With r²SCAN, we obtain for β-KSiH₃ a rigidity modulus of 9 GPa and a modulus of elasticity in tension of 23 GPa.
With r²SCAN+U, we obtain for ScTiOsO₆ in P1 a rigidity modulus of 75 GPa and a modulus of elasticity in tension of 189 GPa.
With r²SCAN+U, we obtain for Ni3MnFeGaO8 in R3m a rigidity modulus of 79 GPa and a modulus of elasticity in tension of 208 GPa.
With r²SCAN+U, we obtain for LiFe₃Mo₂O₈ in C2/m a rigidity modulus of 59 GPa and a modulus of elasticity in tension of 160 GPa.
Calculations on CdGeP₂ chalcopyrite with r²SCAN yield a rigidity modulus of 39 GPa and a modulus of elasticity in tension of 99 GPa.
With r²SCAN, we obtain for MnGeO₄ in Pmmm a rigidity modulus of 139 GPa and a modulus of elasticity in tension of 353 GPa.
With r²SCAN, we obtain for MgAl₂S₄ in Pna2₁ a rigidity modulus of 22 GPa and a modulus of elasticity in tension of 55 GPa.
With r²SCAN+U, we obtain for NiTeO₃ in Pnma a rigidity modulus of 66 GPa and a modulus of elasticity in tension of 166 GPa.
With r²SCAN, we obtain for BaFe₂As₂ in I4/mmm a rigidity modulus of 36 GPa and a modulus of elasticity in tension of 90 GPa.
Calculations on LiCo₆P₄ in P6̄m2 with r²SCAN yield a rigidity modulus of 112 GPa and a modulus of elasticity in tension of 284 GPa.
With r²SCAN, we obtain for MnCoNi₃Be₂Si in P4/nmm a rigidity modulus of 91 GPa and a modulus of elasticity in tension of 236 GPa.
With r²SCAN, we obtain for Sr₂Al₂HfO₇ in P4̄2₁m a rigidity modulus of 33 GPa and a modulus of elasticity in tension of 89 GPa.
With r²SCAN, we obtain for LiGa₂AsS₂ in I4̄m2 a rigidity modulus of 30 GPa and a modulus of elasticity in tension of 77 GPa.
Calculations on WCr₂Be₄B₄ in I4/mmm with r²SCAN yield a rigidity modulus of 195 GPa and a modulus of elasticity in tension of 444 GPa.
Calculations on Rh₂₄SiB₂₃ in P3̄m1 with r²SCAN yield a rigidity modulus of 110 GPa and a modulus of elasticity in tension of 293 GPa.
Calculations on NaSbO₃ in Cmcm with r²SCAN yield a rigidity modulus of 56 GPa and a modulus of elasticity in tension of 141 GPa.
With r²SCAN, we obtain for Ba2TiNbO6 in I41/amd a rigidity modulus of 109 GPa and a modulus of elasticity in tension of 273 GPa.
With r²SCAN, we obtain for NiBe₂ in I4/mmm a rigidity modulus of 126 GPa and a modulus of elasticity in tension of 302 GPa.
With r²SCAN+rVV10, we obtain for beta-NaFeO2-type LiInSe₂ a rigidity modulus of 14 GPa and a modulus of elasticity in tension of 38 GPa.
With r²SCAN, we obtain for Na₄Mn₂Sc₃RhO₁₀ in Cm a rigidity modulus of 71 GPa and a modulus of elasticity in tension of 179 GPa.
With r²SCAN, we obtain for Mg₃B₆C₈ in C2/c a rigidity modulus of 113 GPa and a modulus of elasticity in tension of 272 GPa.
Calculations on Ti₃BiN in Pm3̄m with r²SCAN yield a rigidity modulus of 70 GPa and a modulus of elasticity in tension of 179 GPa.
Calculations on LiSi₂N₃ in Cc with r²SCAN yield a rigidity modulus of 131 GPa and a modulus of elasticity in tension of 316 GPa.
With r²SCAN, we obtain for Zr₂Ta₂CuC₃ in P6₃/mmc a rigidity modulus of 121.7 GPa and a modulus of elasticity in tension of 307 GPa.
With r²SCAN+U, we obtain for Mg₂FeOsO₆ in R3 a rigidity modulus of 90 GPa and a modulus of elasticity in tension of 233 GPa.
Calculations on CoPd₂CuGe₂ in C2/m with r²SCAN yield a rigidity modulus of 48 GPa and a modulus of elasticity in tension of 131 GPa.
Calculations on Mn₃TiTe₄ in P4̄3m with r²SCAN yield a rigidity modulus of 10 GPa and a modulus of elasticity in tension of 29 GPa.
With PBEsol, we obtain for MnTh₂N₃ in Immm a rigidity modulus of 113 GPa and a modulus of elasticity in tension of 289 GPa.
With r²SCAN, we obtain for Ca₉Sn₃O in P3̄m1 a rigidity modulus of 36 GPa and a modulus of elasticity in tension of 84 GPa.
Calculations on Fe₂Ru₂CuGa₇ in C2 with r²SCAN yield a rigidity modulus of 38 GPa and a modulus of elasticity in tension of 105 GPa.
Calculations on NiMoN₂ in P6₃/mmc with r²SCAN yield a rigidity modulus of 157 GPa and a modulus of elasticity in tension of 398 GPa.
Calculations on NiUO4 in I41md with r²SCAN+U yield a rigidity modulus of 49 GPa and a modulus of elasticity in tension of 131 GPa.